DFT-LDA gives a sheet of HfSnTeSSe2 (remark: doubtful: it includes the strain energy of another functional's geometry) a ΔE_mix vs. isostructural 2D HfSnS2Se2 and 2D HfSnTe2Se2 of 7.717 meV/atom.
SevenNet-l3i5 (machine-learned potential) gives a sheet of Hf2Sn2Te3SSe4 a ΔE_mix vs. isostructural 2D HfSnS2Se2 and 2D HfSnTe2Se2 of -12.90 meV/atom.